clean W(110) + 14.2 H/nm², recoil ejection of WH from the surface, whole WH group kicked away from the surface along its normal, ligands shared with neighbours included, 10 W-W, 2 W-H and 2 H-W surface bonds, W 1.10 Å below the topmost atom, 0.85 nm² slab cell at 0 K
functional: r²SCAN
remark: this method missed its lab check on differences between elements' cohesive energies
unrelaxed binding energy of WH (cost of removal as a neutral unit, all atoms fixed): 10.48 eV